Simulation summary

Calculations on N on O's site in amorphous InGaZnO4 (cooled at 3 K/ps) (at an O site originally bonded to Zn at 1.99 Å, In at 2.03 Å, In at 2.05 Å) with DD-PBE0 (remark: a learned potential made the glass; not checked against measurements, and a related check on crystals missed; a single hole may be bound too weakly; one site in one model) yield an effective two-electron correlation energy (U_eff) of 0.36 eV.
Calculations on an ordered monolayer of the alkyne C10H18 (Si-H* + R-C≡CH → Si-CH=CHR*, R = octyl) on H/Si(111) (1 ML, on-top sites) (5.21 molecules per nm², 2 per cell) with r²SCAN+rVV10 on rev-vdW-DF2 geometries (remark: not checked against measurements) yield a reaction energy per molecule relative to the uncoated surface and gas-phase molecules (negative = favorable) of -2.39 eV.
With B2GP-PLYP-D3(BJ)//ωB97X-D3(BJ), we obtain for the gas-phase dissociation AuMe → Au + CH3 (remark: not checked against measurements) an energy required to break the bond at T = 0 K of 2.63 eV.
Calculations on an O atom (bonded to 1 In and 2 Ga; 3.56 Å from the defect) at interstitial H (charge -1; as H on metal; nearest metals Ga at 1.6 Å, Ga at 2.9 Å, Ga at 3.1 Å, In at 3.2 Å and In at 3.2 Å) in non-crystalline In–Ga–Zn oxide with [In]:[Ga]:[Zn] = 1:4:1 with HSE06 on r²SCAN geometries (remark: such values missed their lab check; a learned potential made the glass; usually not the lowest form at this charge; includes a lasting rearrangement of the glass) yield a nuclear quadrupole coupling constant C_Q of ¹⁷O of 4.60 MHz.
With HSE06 on r²SCAN geometries, we obtain for an O atom (bonded to 1 In and 2 Ga; 3.73 Å from the defect) at interstitial H (charge -1; as H on metal; nearest metals In at 1.8 Å, In at 2.6 Å, In at 3.2 Å, In at 3.4 Å and Ga at 3.4 Å) in non-crystalline In–Ga–Zn oxide with [In]:[Ga]:[Zn] = 1:2:1 (remark: such values missed their lab check; a learned potential made the glass; usually not the lowest form at this charge) a nuclear quadrupole coupling constant C_Q of ¹⁷O of 6.10 MHz.
With DFT-r2SCAN, we obtain for an In atom (bonded to 6 O; 2.74 Å from the defect) at an O vacancy holding two H (charge +2; as one H on metal and a hydroxyl; the missing O was bonded to 4 In; nearest metals In at 2.0 Å, In at 2.1 Å, In at 2.4 Å, In at 2.6 Å and In at 3.5 Å) in amorphous In-Zn oxide (In:Zn = 1:1) (remark: such values missed their lab check, which had only other elements; a learned potential made the glass) a ¹¹⁵In quadrupolar coupling constant C_Q of -249 MHz and a quadrupolar asymmetry parameter ηQ of 0.69.
Calculations on free-standing puckered GeS ML with S at one Ge site with DFT-HSE06 (remark: the same atoms are lower as another defect; an unsure charge correction; such values missed their lab check) yield a (0/2-) charge transition level above the VBM of 1.67 eV, a (0/2-) charge transition level below the CBM of 0.79 eV and a defect level ε(0/-2) with respect to the vacuum level of -3.92 eV.
Calculations on extra H atom at an interstitial site near the amorphous Al2O3/amorphous InGaZnO4 interface (2.1 Å into the amorphous InGaZnO4 from interface 1, bonded to 1 O at charge +1, bonded to 1 Zn at charge -1, Fermi level at the VBM of amorphous InGaZnO4, against H2 molecules) with DFT-r2SCAN (remark: one site in one model; not checked against measurements) yield a formation energy (q = +1) of -2.78 eV, a formation energy (q = 0) of 2.21 eV and a formation energy (q = -1) of 3.14 eV.
With ωB97M-V//ωB97X-D3(BJ), we obtain for the gas-phase dissociative electron attachment e⁻ + MeNHNH2 → NHMe⁻ + NH2 (parent molecule: methylhydrazine) (remark: not checked against measurements) a thermodynamic threshold (T = 0 K) of 2.32 eV.
Calculations on the reaction Ru(CH2CHCHCH2)(PhEt)* → Ru(PhEt)* + CH2CHCHCH2* on Ru(10-11) (PhEt: ethylbenzene) with harmonic transition-state theory on r²SCAN+rVV10//rev-vdW-DF2 (remark: the same calculation in rev-vdW-DF2 missed its lab check on barriers; the barrier may be far too high, as the path may not begin at the reactant's lowest pose; the saddle is mainly another motion than the bond's breaking) yield a log10(k1/s⁻¹), forward step, T = 200 °C of 7.4, a log10(k1/s⁻¹), forward step, T = 300 °C of 8.5, a log10(k1/s⁻¹), forward step, T = 400 °C of 9.3, a log10 of the reverse reaction rate per site in s⁻¹ at unit coverages and 300 °C of 7.8 and a log10 of the reaction probability per incident gas molecule at 300 °C of 0.0.
With ωB97M-V//ωB97X-D3(BJ), we obtain for the gas-phase dissociation 4-NCC6H4NH2⁺ → C6H6N (SMILES Nc1cc[c]cc1) + CN⁺ (parent molecule: 4-aminobenzonitrile) (remark: not checked against measurements) an energy change on dissociation at 0 K of 11.92 eV.
Calculations on the reaction Al* + 3 F* + 2 CH4(g) → Al vacancy + AlF(CH3)2(g) + 2 HF(g) at a top Al atom (originally bonded to 4 F and 2 O) on AlOF in the amorphous phase (in a rebuilt form of the surface, 1.39 nm² cell) with RPBE//r²SCAN+rVV10 (remark: r2SCAN+rVV10 missed its lab check on which materials etch; one site of one small amorphous model) yield a ΔE_rxn per atom removed (overall reaction) of 6.59 eV.